| compound | symmetry | system | method | remark | energy of formation [eV] |
|---|---|---|---|---|---|
| Sc₃GaO (scandium gallium oxide) | Pm-3m, no. 221 | Ga_{Sc}× center, 40-atom supercell, elemental reference states | r2SCAN | - | 2.1 |
| CaBi₂O₆ (calcium bismuth oxide) | P4₂/mnm, no. 136 | Vac_{O}× center (site 1 of 2), 36-atom supercell, elemental reference states | LDA | doubtful: it includes the strain energy of another functional's geometry | 1.3 |
| intermetallic La₂CuAl₃ | P6₃/mmc, no. 194 | Vac_{Al}× center, 36-atom supercell, elemental reference states | r2SCAN | - | 1.8 |
| intermetallic NiAgCu₂ | P4/mmm, no. 123 | Ni_{Cu}× center, 32-atom supercell, elemental reference states | HSE06 | doubtful: it includes the strain energy of another functional's geometry | 0.5 |
| ZrSn2Se6 | P-3m1 | neutral Zr vacancy, 36-atom cell, from the pure elements | rVV10 | - | 6.0 |
| Rb₂PdF₃Cl | Amm2, no. 38 | Pdᵢ× center, 28-atom supercell, elemental reference states | OFR2 | doubtful: it includes the strain energy of another functional's geometry | 1.8 |
| HfZr3S6Se2 | P1 | neutral Li interstitial, 24-atom cell, from the pure elements | r2SCAN+D3(BJ) | - | -1.9 |
| Y6CoI10 | P-1 | neutral Li interstitial, 34-atom cell, from the pure elements | r2SCAN | - | -0.7 |
| Ba₂Ca₂PBiO | I4mm, no. 107 | Vac_{Ba}× center (14-fold site), 35-atom supercell, elemental reference states | PBEsol | doubtful | 3.7 |
| Ca₂Pd₃Si (calcium palladium silicide) | R-3m, no. 166 | Ca_{Pd}× center, 24-atom supercell, elemental reference states | PBEsol | - | 2.6 |
| PbBi₃Fe₃TiO₁₂ | P1, no. 1 | Vac_{O}× center (site 6 of 12), 40-atom supercell, elemental reference states | PBEsol | not the ground state | 2.9 |
| bcc sodium | - | Cᵢ× center, 32-atom supercell, elemental reference states | LDA | - | 4.3 |
| Co3Ga2Al | P4/mmm | neutral Co vacancy (next to 4 Al and 4 Ga), 24-atom cell, from the pure elements | BEEF-vdW | doubtful: it includes the strain energy of another functional's geometry | 0.7 |
| La8Ir5Ni | I-4 | neutral Ir vacancy (site 1 of 2), 28-atom cell, from the pure elements | optB88-vdW | doubtful: it includes the strain energy of another functional's geometry | 1.2 |
| Na2ZnO2 | P21/c | neutral Na vacancy (site 1 of 2), 40-atom cell, from the pure elements | r2SCAN | - | 3.2 |
| intermetallic ScAgCuAl | F-43m, no. 216 | Ag_{Al}× center, 32-atom supercell, elemental reference states | HSE06 | doubtful: it includes the strain energy of another functional's geometry | 1.1 |
| intermetallic LaPdCuZn | R3m, no. 160 | Vac_{Zn}× center, 32-atom supercell, elemental reference states | PET-OMat-S (machine-learned potential) | - | 1.5 |
| intermetallic WMoRh₂ | I4/mmm, no. 139 | Vac_{Rh}× center, 32-atom supercell, elemental reference states | r2SCAN+rVV10 | doubtful: it includes the strain energy of another functional's geometry | 3.8 |
| La3AgAl3Ge2 | P31m | neutral Al interstitial, 27-atom cell, from the pure elements | PBEsol | - | 2.5 |
| ZrTiW2Si8 | C222 | neutral Zr-on-W antisite, 24-atom cell, from the pure elements | WC | doubtful: it includes the strain energy of another functional's geometry | -0.8 |
| Pb₂CdTe₃ (lead cadmium telluride) | P-3m1, no. 164 | Vac_{Te}× center (next to 3 Cd and 3 Pb), 24-atom supercell, elemental reference states | HSE06 | doubtful: it includes the strain energy of another functional's geometry | 2.2 |
| SnGe (tin germanide) | R3m, no. 160 | Vac_{Ge}× center (site 1 of 7), 42-site supercell, μ_Sn at the Sn-rich limit | rev-vdW-DF2 | doubtful: it includes the strain energy of another functional's geometry | 1.2 |
| Sc₁₀Ga₃Sb₃ (scandium gallium antimonide) | P-62m, no. 189 | Vac_{Sb}× center, 32-atom supercell, elemental reference states | HSE06 | doubtful: it includes the strain energy of another functional's geometry | 3.9 |
| GeSi₇ | P-4m2, no. 115 | Ge_{Si}× center (site 1 of 4), 64-site supercell, μ_Ge at the Ge-rich limit | optB88-vdW | doubtful: it includes the strain energy of another functional's geometry | 0.1 |
| PtPd₃Se₈ (platinum palladium selenide) | C2/m, no. 12 | Seᵢ× center, 36-atom supercell, elemental reference states | r2SCAN+rVV10 | doubtful: the cell, or its vacuum, may be too small for this result | 1.9 |
| intermetallic La₂Zn₅Al₃ | P-4m2, no. 115 | Vac_{Al}× center (4-fold site), 40-atom supercell, elemental reference states | PBEsol | - | 1.3 |
| GaAl₇As₄Sb₄ | R3m, no. 160 | Ga_{Al}× center (site 6 of 7), 48-atom supercell, elemental reference states | PET-OMat-S (machine-learned potential) | - | 0.0 |
| NiIn₂GeO₆ | R3, no. 146 | Ni_{Ge}× center, 40-atom supercell, elemental reference states | PBEsol | - | 2.7 |
| cadmium indium selenide | I-42m, no. 121 | Vac_{In}× center (site 2 of 2), 28-atom supercell, elemental reference states | SCAN+rVV10 | doubtful: it includes the strain energy of another functional's geometry | 4.1 |
| Mg3Al2Se6 | R3 | neutral Al-on-Mg antisite, 33-atom cell, from the pure elements | PET-OMat-S (machine-learned potential) | - | 1.5 |
| La2Al2Ge | Cmcm | neutral Al vacancy (next to 1 Al and 2 Ge), 30-atom cell, from the pure elements | MACE-MPA-0 (machine-learned potential) | - | 1.4 |
| La₂Ni₂GeSi | P-6m2, no. 187 | Vac_{Si}× center, 24-atom supercell, elemental reference states | PET-OMat-S (machine-learned potential) | - | 2.2 |